{"formula": "reaction of adsorbed Ir(acac)2 with adsorbed O to Ir(acac)* + CH3C(O)2CHC(CH3)O* on Ir(100)", "case": "acac: acetylacetonate", "xc": "harmonic transition-state theory on RPBE//rev-vdW-DF2", "remark": "the saddle is only one stage's, and another may be higher; the barrier may be too low, as DFT didn't follow the whole path; the barrier may be far too high, as the path may not begin at the reactant's lowest pose; DFT didn't follow the whole path; the saddle is mainly another motion than the bond's breaking", "log10 k_fwd (s⁻¹ per site, unit coverages) at 200 °C": -1.8, "log10 k_fwd (s⁻¹ per site, unit coverages) at 300 °C": 0.7, "log10 k_fwd (s⁻¹ per site, unit coverages) at 400 °C": 2.4, "log10 kb (s⁻¹ per site, unit coverages) at 300 °C": 4.4}
{"formula": "amorphous GaF3", "case": "reaction Ga* + F* + C2H6(g) → Ga(C2H5)* + HF(g) at a top Ga atom (originally bonded to 5 F), 1.39 nm² cell", "xc": "HSE06-D3(BJ)//r²SCAN+rVV10", "remark": "not checked against measurements; one site of one small amorphous model", "reaction energy ΔE for taking up the ligand [eV]": 0.23}
{"formula": "step Al(Me-amd)I2_ads → Al(Me-amd)I_ads + I_ads over Al/Ir-terminated IrAl(110)", "case": "Me-amd: N,N'-dimethylacetamidinate", "xc": "optB88-vdW//rev-vdW-DF2", "remark": "the same calculation in rev-vdW-DF2 missed its lab check; an adsorbate has partly split; the barrier may be too low, as DFT didn't follow the whole path", "activation energy from the adsorbed reactant [eV]": 0.09}
{"formula": "Ag3Sn", "sg": "Pmmn", "case": "D0a with b < c < a, tensile loading in the [100] direction, remaining five stress components at zero", "xc": "r2SCAN meta-GGA", "tensile stress (true) at 1% extension [GPa]": 0.66, "tensile stress (true) at 2.5% extension [GPa]": 1.45, "tensile stress (true) at 5% extension [GPa]": 2.26, "tensile stress (true) at 7.5% extension [GPa]": 2.56, "tensile stress (true) at 8.8% extension [GPa]": 2.70, "tensile stress (true) at 9.3% extension [GPa]": 2.75}
{"formula": "the gas-phase ion-pair formation e⁻ + HfCl2(OiPr) → HfCl2⁻ + OiPr⁺ (rearranged) + e⁻", "xc": "CCSD(T)//ωB97X-D3(BJ)", "remark": "not checked against measurements", "0 K thermochemical threshold energy [eV]": 9.71}
{"formula": "monoclinic As2Se3", "case": "vanadium on the As site, 3-fold Se-coordinated 4e site, d_avg = 2.42 Å, each μ fixed at its elemental-phase value", "xc": "r²SCAN+rVV10 with HSE06 band edges", "remark": "not checked against measurements", "formation energy with the Fermi level at midgap [eV]": -0.84, "q minimizing the formation energy E_f(q) at EF = Eg/2 above the VBM [e]": 0.00}
{"formula": "Si44O66 model of amorphous SiOₓ with x = 1.5", "case": "reaction Si-O + NH3 → Si-NH2 + H-O of one molecule with one Si-O bond, one representative site, d(Si–O) = 1.61 Å, ∠Si–O–Si = 165°, attacked Si bound to 4 O, leaving O to 2 Si", "xc": "rev-vdW-DF2 on r²SCAN+rVV10 geometries", "remark": "barely checked against measurements; the glass is a bond-switching model; other bonds change too; probably about 0.2 eV too low, to judge by coupled cluster on molecules; includes the molecule's move from another atom, where it may react more easily", "ΔE‡ relative to the molecule's lowest minimum beside the bond [eV]": 2.54}
{"formula": "clean InAs(110)", "case": "Zn atom (in C2H5Zn; bonded to C, and to As of the surface) of the adsorbed product of the step ZnEt2 → ZnEt* + Et*, surface concentration Γ = 0.64 nm⁻²", "xc": "r²SCAN on r²SCAN+rVV10 geometries", "remark": "the product may have lower forms", "Bader charge on Zn in the ground state [e]": 0.62, "Bader charge on core-ionised Zn, counting the hole's positive charge [e]": 0.99, "increase in the adsorbate's Bader electron population with the core hole (an overestimate of the charge transfer)": 0.46}
{"formula": "bare α-Al2O3(0001)", "case": "ordered monolayer of the phosphonic acid C7H9O3P (R-PO(OH)2 → RPO3H* + H*, R = benzyl, H* on a surface anion), 2.56 molecules per nm², 1 per cell", "xc": "rev-vdW-DF2", "remark": "this kind of calculation missed its lab check; such changes were mostly too negative; protons moved, so the layer isn't quite the equation's product; includes a rearrangement of the surface", "ΔWF upon coating (vacuum-level offset, band bending not included) [eV]": -0.18}
{"formula": "wet-etch reaction in which liquid water breaks the Si-Si bond of silicon modeled as a Si(OH)3-SiH(SiH3)2 cluster", "case": "associative mechanism, in pure water, 3 extra water molecules treated explicitly", "xc": "PBE0-D3(BJ)/SMD//B3LYP-D4", "remark": "this method missed its lab check; in ωB97M-V/SMD it lies below a neighboring minimum, so is no barrier from that side", "Gibbs energy of activation Δ‡G for TS1 measured from the isolated reactants (formation of the Si-O bond, 25 °C) [kJ/mol]": 57.2, "free energy of the H-transfer transition state TS3 relative to the isolated reactants at 25 °C [kJ/mol]": 39.3}
{"formula": "Co/Au(111) (single adatom, B step, triangular microfacet)", "xc": "transition-state theory on PBEsol with r²SCAN+rVV10's prefactor", "remark": "the same calculation in r2SCAN+rVV10 missed its lab check on barriers", "hopping rate per path for step descent at 25 °C [s⁻¹]": 2900, "hopping rate per path for step descent at 100 °C [s⁻¹]": 190000, "hopping rate per path for step descent at 250 °C [s⁻¹]": 2.2e+07, "hopping rate per path for step descent at 400 °C [s⁻¹]": 3.1e+08}
{"formula": "GaN(10-10) with one OH on each top Ga and one H on each top N, after 4.1 OH per nm² are replaced by Br", "case": "0.99 nm² surface cell", "xc": "r²SCAN+rVV10", "broken back-bond count per simulation cell": 0}
{"formula": "interstitial oxygen in amorphous gallium zinc oxide (Ga:Zn = 5:1)", "case": "relative to (1/2)O2 with EF at the CB minimum, site whose relaxed q = 0 state is a peroxy group, bonds in Å: first O to Ga 1.98 and Zn 2.02, second O to Ga 1.89 and Zn 2.06", "xc": "HISS", "remark": "a learned potential made the glass; not checked against measurements, and a related check on crystals missed; one site in one model; includes a lasting rearrangement of the glass", "formation energy in charge state 0 [eV]": 0.67}
{"formula": "O vacancy near the interface of Hf0.5Zr0.5O2/SiO2 on the Si(001) substrate", "case": "0.1 Å into the amorphous Hf0.5Zr0.5O2 from interface 2, the first interface of SiO2 with Hf0.5Zr0.5O2, at a site bonded to 1 Si + 2 Zr", "xc": "HISS", "remark": "one site in one model; one charge is only metastable; the glass itself may hold the carrier; not converged with the cell's size; the same calculation in HSE06 missed its lab check", "Et − Ev (0/-1), Si [eV]": 1.52}
{"formula": "amorphous In-Ga-Zn oxide (In:Ga:Zn = 3:2:1)", "case": "Zn atom (bonded to 5 O at 1.97 to 2.16 Å), defect-free, quenched sample 4", "xc": "r²SCAN with semicore states", "remark": "such values missed their lab check; a learned potential made the glass", "QCC C_Q for Zn-67 [MHz]": 9.2}
{"formula": "hydroxylated β-Ga2O3(010) with 5.8 terminal and 5.8 bridging OH/nm²", "case": "reaction O-H* + AlCl3 → O-AlCl2* + HCl (first ligand exchange), 1.37 nm² surface cell", "xc": "HSE06-D3(BJ)//r²SCAN+rVV10", "remark": "r2SCAN+rVV10 missed its lab check on barriers; a lower path may exist; the path ends above the lowest product, and the step's own rise may be far lower; the saddle may be that of another motion", "overall energy barrier including desorption (largest rise from any state to a later one) [eV]": 1.55}